SG4 run on HfZr3Rh4Cu4Zn4 (space group I222) (remark: doubtful: it includes the strain energy of another functional's geometry) finished: formation energy referenced to the I-4m2 phases of HfRhCuZn and ZrRhCuZn = 0.057 meV atom⁻¹